DFT results

At the RPBE ΔSCF on r2SCAN+rVV10 geometries level, a surface Co atom (bonded to 9 Co, and to Cl and Mo of the adsorbate; 0.1 Å above the adsorbate-free surface's top heavy atom) beside the adsorbed product of the step MoCl4* → MoCl3* + Cl* (earlier: MoCl5 dissociates at its bond to Cl) on pristine Co(0001) (coverage = 1.19/nm2) (remark: its lab check passed, but had no case like this; the product may have lower forms; about the mean of a spin-split line) shows a core-level Co 2p3/2 binding-energy shift (relative to the substrate's own line) of -0.19 eV.

According to r2SCAN ΔSCF on r2SCAN+rVV10 geometries, a surface Co atom (bonded to 7 Si, and to As of the adsorbate; 0.4 Å below the adsorbate-free surface's top heavy atom) beside intact adsorbed AsH3 on bare CoSi2(111), ending in a Si-Co-Si trilayer (coverage 0.91 per nm²) (remark: its lab check passed, but had no case like this) has a core-level Co 2p3/2 binding-energy shift (relative to the substrate's own line) of -0.07 eV, an initial-state part of the Co 2p3/2 shift (relative to the substrate's own line) of 0.09 eV and a final-state (screening) part of the Co 2p3/2 shift (relative to the substrate's own line) of -0.16 eV.